Calculated properties

Compound, System, Method, Remark, Result
threefold-coordinated As with a dangling bond (bonded to three Ga) near the HfO₂/GaAs(110) interface, "1.2 Å into the GaAs from interface 2, the lower (110) face of GaAs against HfO2, total charge 0, reaction: As• + H2O → As-OH + H", RPBE, "one path at one site in one model; the released atom ends up bonded, not free; an end point may not be fully relaxed; the path dips below its start; not checked against measurements", energy of the initial state relative to the neutral dangling bond alone and H2O in the gas 0.30 eV
SiO2 on Si0.5Ge0.5(001) strained to Si, "Si dangling bond (backed by two Si and one Ge, a model of the Pb1 centre) near the interface, 1.0 Å into the Si0.5Ge0.5 from interface 1, total charge 0, reaction: Si• + H2O → Si-OH + H", DFT-HSE06, "one path at one site in one model; the bonds that change differ from those named; the released atom ends up bonded, not free; an end point may not be fully relaxed; not checked against measurements", energy of the initial state relative to the neutral dangling bond alone and H2O in the gas -0.12 eV; energy of the transition state relative to the neutral dangling bond alone and H2O in the gas 1.68 eV